First-principles data

Formula & Symmetry & Case & Functional & Valence band maximum below the vacuum level [eV] \\
\hline
AlInAg$_{2}$Te$_{4}$ & P222$_{1}$ & (110) slab & r²SCAN & 5.5 \\
K3VO4 & Pnma & (011) surface & r2SCAN+rVV10 & 4.7 \\
Bi$_{2}$MgCs$_{4}$ & P2$_{1}$/c & (011) slab & r²SCAN & 2.1 \\
PdF2-type NiF$_{2}$ & Pa$\bar{3}$ & (111) slab & r²SCAN & 7.4 \\
Ag$_{2}$PS$_{3}$ & P2$_{1}$/c & (010) slab & r²SCAN & 5.7 \\
BaLaGaO4 & P212121 & (101) surface & r²SCAN & 5.0 \\
MoLa$_{2}$O$_{6}$ & I4$_{1}$/acd & (116) slab & r²SCAN & 6.3 \\
Cd$_{3}$PbNaKO$_{6}$ & P3$_{1}$12 & (11$\bar{2}$4) slab & r²SCAN & 4.8 \\
Ag2Mg5Cd3I18 & P321 & (0001) surface & r2SCAN+rVV10 & 6.0 \\
Sb$_{2}$S$_{3}$ & R$\bar{3}$m & (0001) slab & r2SCAN+rVV10 & 5.9 \\
Nb$_{2}$Ti$_{3}$Sr$_{4}$O$_{15}$ & R$\bar{3}$m & (01$\bar{1}$2) slab & r²SCAN & 5.8 \\
NaSb$_{5}$Te$_{8}$ & P2/m & (001) slab & r2SCAN+rVV10 & 5.2 \\
Ag$_{2}$Te$_{17}$ & C2 & (20$\bar{1}$) slab & r2SCAN+rVV10 & 4.5 \\
Al4SnSb2Se & I-42m & (102) surface & r²SCAN & 5.0 \\
Sr$_{5}$P$_{3}$H & P6$_{3}$/mcm & (0001) slab & r2SCAN+rVV10 & 2.9 \\
Ca2LaTaO6 & P-1 & (1-12) surface & r²SCAN & 5.7 \\
GeB$_{4}$Se$_{4}$ & I$\bar{4}$ & (110) slab & r2SCAN+rVV10 & 5.3 \\
BeZnS$_{2}$ & Cm & (010) slab & r²SCAN & 6.4 \\
ZnAl2SiN4 & Pmn21 & (110) surface & r²SCAN & 5.6 \\
ScTlTe$_{2}$ & R$\bar{3}$m & (0001) slab & r²SCAN & 3.6 \\
KPOF$_{5}$ & P$\bar{1}$ & (001) slab & r2SCAN+rVV10 & 7.2 \\
AlZnON & I2$_{1}$2$_{1}$2$_{1}$ & (012) slab & r²SCAN & 5.2 \\
AlZnNOF$_{6}$ & Pnma & (101) slab & r2SCAN+rVV10 & 7.7 \\
Mg$_{3}$H$_{2}$O$_{2}$ & R$\bar{3}$m & (0001) slab & r2SCAN+rVV10 & 7.3 \\